Meep, on r2SCAN+rVV10 run on Be₂Ni₃Si (P3̄m1) finished: 365 nm extinction ratio as a wire-grid polarizer = 15.3 dB, transmittance of the wire-grid polariser at a wavelength of 365 nm = 64 %
Meep, on r2SCAN run on Ru₃TiO₈ (Immm) finished: 365 nm extinction ratio as a wire-grid polarizer = 15.9 dB, transmittance of the wire-grid polariser at a wavelength of 365 nm = 69 %